DFT results

rhombohedral Cd$_2$AlIn$_3$O$_8$ (R$\bar{3}$m) | TPSS (remark: doubtful: it includes the strain energy of another functional's geometry) | formation enthalpy: -1.72 eV per atom
orthorhombic AgCu$_9$ (Cmmm) | SevenNet-0 (machine-learned potential) | formation enthalpy: 0.04 eV per atom
W4TeS7 (Pm) | rVV10 | formation enthalpy: -0.66 eV per atom
monoclinic Ni$_6$Au$_2$SnPb$_{11}$ (Pm) | PET-OMat-S (machine-learned potential) | formation enthalpy: 0.04 eV per atom
ScIn2GaO6 (R3) | GGA-PBEsol | formation enthalpy: -2.19 eV per atom
Y6PSe3S2 (C2/m) | r²SCAN | formation enthalpy: -2.15 eV per atom
MgZn2Se2Te (Cm) | MACE-MPA-0 (machine-learned potential) | formation enthalpy: -0.80 eV per atom
CoPtZn2 (Fm-3m) | HSE (remark: doubtful: it includes the strain energy of another functional's geometry) | formation enthalpy: -0.20 eV per atom
cubic In$_3$Sn (Pm$\bar{3}$m) | HSE (remark: doubtful: it includes the strain energy of another functional's geometry) | formation enthalpy: 0.04 eV per atom
rhombohedral CoPd$_2$Ni$_4$ (R3m) | optPBE-vdW (remark: doubtful: it includes the strain energy of another functional's geometry) | formation enthalpy: 0.10 eV per atom
ReB2-type WB2 (P63/mmc) | LDA (remark: doubtful: it includes the strain energy of another functional's geometry) | formation enthalpy: -0.39 eV per atom
monoclinic Cd$_2$HgZn$_2$S$_5$ (Cm) | GGA-PBEsol | formation enthalpy: -0.62 eV per atom
hexagonal ordered Hf$_{0.5}$Zr$_{0.5}$B$_2$ (P6/mmm) | BEEF-vdW (remark: doubtful: it includes the strain energy of another functional's geometry) | formation enthalpy: -1.02 eV per atom
tetragonal SrCu$_2$SiS$_4$ (I$\bar{4}$2m) | LDA (remark: doubtful: it includes the strain energy of another functional's geometry) | formation enthalpy: -1.02 eV per atom
orthorhombic Fe$_2$Pd$_3$Ni$_7$ (Cmmm) | HSE (remark: doubtful: it includes the strain energy of another functional's geometry) | formation enthalpy: -0.19 eV per atom
orthorhombic CdHg$_4$SeTe$_4$ (Imm2) | LDA (remark: doubtful: it includes the strain energy of another functional's geometry) | formation enthalpy: -0.18 eV per atom
rhombohedral CaIn$_2$PbBr$_6$ (R3) | LDA (remark: doubtful: it includes the strain energy of another functional's geometry) | formation enthalpy: -1.32 eV per atom
tetragonal Hf$_5$TiZr$_2$O$_2$ (I4/mmm) | GGA-PBEsol | formation enthalpy: -1.12 eV per atom
tetragonal VPd$_2$Ag (P4/mmm) | MACE-MPA-0 (machine-learned potential) | formation enthalpy: -0.18 eV per atom
MgCdHg2Se4 (I-42m) | HSE | formation enthalpy: -0.69 eV per atom
La5SiTe4 (I4/m) | r2SCAN+SOC (remark: doubtful: it includes the strain energy of another functional's geometry) | formation enthalpy: -1.68 eV per atom
La2InGa (Fm-3m) | r²SCAN | formation enthalpy: -0.61 eV per atom
CrB-type LaGa | PET-MAD-S 1.6 (machine-learned potential) | formation enthalpy: -0.68 eV per atom
rhombohedral SrGeF (R$\bar{3}$m) | WC (remark: doubtful: it includes the strain energy of another functional's geometry) | formation enthalpy: -2.34 eV per atom
orthorhombic TaNb$_2$W$_2$Si$_{10}$ (Fmmm) | r²SCAN | formation enthalpy: -0.37 eV per atom
hexagonal PdAg$_3$ (P6$_3$/mmc) | optB86b-vdW (remark: doubtful: it includes the strain energy of another functional's geometry) | formation enthalpy: -0.05 eV per atom
monoclinic CoPt$_3$Ni$_2$ (C2/m) | GGA-PBEsol | formation enthalpy: -0.07 eV per atom
Ni6In2N (Fm-3m) | N12 (remark: doubtful: it includes the strain energy of another functional's geometry) | formation enthalpy: -0.18 eV per atom
monoclinic Sc$_2$Zr$_2$Fe$_2$Si$_3$Ge (Cm) | LDA (remark: doubtful: it includes the strain energy of another functional's geometry) | formation enthalpy: -0.87 eV per atom
hexagonal Ta$_2$WN$_3$ (P$\bar{6}$m2) | HSE (remark: doubtful: it includes the strain energy of another functional's geometry) | formation enthalpy: -0.84 eV per atom
tetragonal Ca$_4$Cd$_3$HgGe$_4$ (I$\bar{4}$2m) | GGA-PBEsol | formation enthalpy: -0.48 eV per atom
YWO4 (C2/c) | r²SCAN | formation enthalpy: -2.92 eV per atom